DFT results

ωB97M-V//ωB97X-D3(BJ) predicts that the gas-phase dissociative ionization e⁻ + PGMEA → CH3OCH2CH(O)CH3⁺ (rearranged) + CH3CO + 2 e⁻ (parent molecule: 1-methoxy-2-propyl acetate) has a thermochemical threshold energy at 0 K of 9.82 eV.

ωB97M-V/SMD//B3LYP-D4 gives the Si wet-etch reaction in which two HF molecules cleave the Si-Si bond of the model cluster Si(SiH3)(OH)2-SiH3 in water (3 further explicit waters, etchant at 1 mol/L, its parts already together, an alternative to the lowest path found, associative path) (remark: this method missed its lab check) a Gibbs energy barrier at 25 °C (largest rise from the reactants or any minimum reached first) of 78.9 kJ/mol.

DFT (LDA) gives Al-doped rutile TiO2 with 2 Al replacing Ti and 1 O vacancy per 8 formula units (lowest arrangement found, (110) film clamped to the lattice of MoO2, space group P1, the ideal rutile cell's axes a ≤ b) (remark: the same calculation in PBEsol on the r2SCAN+rVV10 structure missed its lab check) an optical permittivity along a of 5.33, an optical permittivity along b of 5.30 and an optical permittivity along c of 6.49.

RPBE gives interstitial O at the coincidence interface of Al3Sc(111) with O-terminated α-quartz SiO2(0001) (one solute atom per 0.87 nm², matched at 3:4 surface cells, rotated by 30°, SiO2 strained by 1.7% and 1.7%) (remark: the same calculation in r2SCAN missed its lab check; an idealized interface, with no sites tried inside the SiO2; the partner has distorted; a lower structure may exist; the conductor would break within itself first; the fracture surfaces are metastable; the bare oxygen-rich face may have a lower form) a Rice-Wang change in the work of separation per solute atom (negative if embrittling) (solute on the Al3Sc fracture surface) of 0.48 eV.

LC-ωPBE-D3(BJ)/SMD//B3LYP-D4 with no outer waters predicts that the aqueous conversion of [MoO3(C2H4NO2)]⁻ (distorted trigonal bipyramidal, singlet, ligand bound by 1 O on N and 1 carbonyl O, protonated at amide N) to [MoO3(C2H4NO2)(H2O)]⁻ (octahedral, singlet, ligand bound by 1 O on N and 1 carbonyl O, protonated at amide N) (balanced by liquid water; ligand, in any protonation state: acetohydroxamate) (remark: not checked against measurements) has a standard Gibbs energy change at 25 °C of 18.4 kJ/mol.

DFT-r2SCAN gives a Ga atom (bonded to 4 O; 3.77 Å from the defect) at an O vacancy holding two H (charge 0; as two H on metals; the missing O was bonded to 1 In and 2 Ga; nearest metals Ga at 1.9 Å, Ga at 2.0 Å, In at 2.2 Å, In at 3.5 Å and Ga at 3.7 Å) in amorphous oxide of In and Ga in the atomic ratio 1:1 (remark: such values missed their lab check; a learned potential made the glass) a quadrupole coupling C_Q of ⁷¹Ga of -21.5 MHz and a field-gradient asymmetry η of 0.85.

r2SCAN with half a core hole gives an O atom (neighbours Ga at 1.87 Å (which has 4 O), In at 2.09 Å (5 O), In at 2.21 Å (5 O), In at 2.54 Å (4 O); 2.4 Å from the defect) at an O vacancy (charge 0; the missing O was bonded to 2 In and 1 Ga; nearest metals Ga at 1.9 Å, In at 1.9 Å, In at 2.4 Å, Zn at 3.3 Å and Zn at 3.4 Å) in low-density a-InGaZnO4 (ρ = 4.75 g/cm³) (1 eV broadening, energy scale calibrated to ZnO's measured peak) (remark: not checked against measurements; a learned potential made the glass; the structure isn't a minimum in HSE06) a peak cross-section of the O K-edge absorption (1st of 3 peaks) of 1.16 Mb, a peak cross-section of the O K-edge absorption (2nd of 3 peaks) of 0.89 Mb and a peak cross-section of the O K-edge absorption (3rd of 3 peaks) of 0.68 Mb.

r2SCAN+rVV10 gives Cu_4 cluster adsorbed on a freestanding MoS2 monolayer with a top-side S vacancy concentration of 1/16 (lowest flat-lying form) (remark: the flat form isn't level) a shortest Cu-Cu distance within the cluster of 2.30 Å, a shortest distance to a surface S atom of 2.24 Å, a net Bader charge on the cluster of 0.72 e, a net Hirshfeld spin moment on the cluster of 0.2 μB and an adhesion energy against the free cluster frozen in this shape (positive if bound) of 5.65 eV.

ωB97M-V/C-PCM//B3LYP-D4 predicts that the Si–H bond-breaking reaction of Si(GeH3)(SiH3)2–H, a cluster model for SiGe, with OH⁻(aq) (3 further explicit waters, etchant at 1 mol/L, an alternative to the lowest path found, associative path) (remark: this method missed its lab check) has a Gibbs energy barrier at 25 °C (largest rise from the reactants or any minimum reached first) of 73.5 kJ/mol.

PBEsol + Boltzmann transport gives Os (P63/mmc) a phonon-limited resistivity at 673 K (along a) of 18.6 μΩ cm, a phonon-limited resistivity at 673 K (along c) of 12.6 μΩ cm and a phonon-limited resistivity at 673 K (averaged over directions) of 16.1 μΩ cm.

PBE0-D3(BJ)//ωB97X-D3(BJ) gives the Sn(OH) + Cl channel of gas-phase SnCl(OH) dissociation (remark: not checked against measurements) a bond dissociation energy at 0 K of 4.14 eV.

HSE06 on r2SCAN geometries predicts that an In atom (bonded to 6 O at 2.08 to 2.45 Å) in a-InGaZnO (In:Ga:Zn = 2:1:2) (defect-free, quenched sample 1) (remark: such values missed their lab check, which had only other elements; a learned potential made the glass) has a quadrupole coupling C_Q of ¹¹⁵In of 210 MHz.